Simulation summary

r2SCAN+rVV10 with HSE06 band edges run on orthorhombic Sb2Se3, Sb-site Si, 4c position, (x, y, z) = (0.36, 0.25, 0.96), growth chemical potentials minimizing the defect's E_form finished: formation energy (charge +1, Fermi level at VBM) = 0.25 eV, formation energy (charge 0, Fermi level at VBM) = 1.36 eV, formation energy (charge -1, Fermi level at VBM) = 2.17 eV
r2SCAN with HSE06 band edges run on YBi(PO4)2 (I-4m2), N on O's site, site 8i at 0.17 0 0.66, in the growth that favours it most finished: formation energy (charge +1, Fermi level at VBM) = 1.92 eV, formation energy (charge 0, Fermi level at VBM) = 2.93 eV, formation energy (charge -1, Fermi level at VBM) = 4.76 eV
r2SCAN+rVV10 with HSE06 band edges run on AgBi2Se3Cl (P21/m), N on Se's site, site 2e at 0.05 0.25 0.15, in the growth that favours it most finished: formation energy (charge 0, Fermi level at VBM) = 3.58 eV, formation energy (charge -1, Fermi level at VBM) = 3.58 eV
r2SCAN with HSE06 band edges run on CaCN2 (R-3m), N vacancy, in the growth that favours it most finished: formation energy (charge +1, Fermi level at VBM) = -1.70 eV, formation energy (charge 0, Fermi level at VBM) = 1.99 eV, formation energy (charge -1, Fermi level at VBM) = 6.28 eV, formation energy (charge -2, Fermi level at VBM) = 11.31 eV, formation energy (charge -3, Fermi level at VBM) = 16.61 eV